| crystal | space group | method | bulk modulus K [GPa] |
|---|---|---|---|
| IrYH6 | R-3m, no. 166 | rVV10 | 82 |
| ScCa2Se3 | Immm, no. 71 | PET-OMAD-S (machine-learned potential) | 59 |